MgRhCuSn (space group No. 216) by PET-OMat-S (machine-learned potential) → bulk modulus 113 GPa
BeCd2STe2 (space group I-4m2) by DFT-LDA → bulk modulus 59 GPa
MgPt4ZnSb (space group P4/mmm) by GGA-PBEsol → bulk modulus 168 GPa
BaRh2Sb (space group No. 166) by HSE06 hybrid DFT → bulk modulus 74 GPa